Computed values

Within PET-OMAD-S (machine-learned potential), cubic aluminium nitride (space group No. 216) (shear strain of +2.4% between the [001] and [110] directions) is found to have a lowest optical phonon at the zone centre (negative if imaginary) of 639.5 cm⁻¹.

2H-ScCuO2 (space group P63/mmc) (-1% uniaxial strain along [1-100]) was studied in PBEsol, where its lowest optical phonon at the zone centre (negative if imaginary) equals 50.48 cm⁻¹, its mean electronic relative permittivity equals 6.120 and its long-wavelength refractive index (mean over directions) equals 2.474.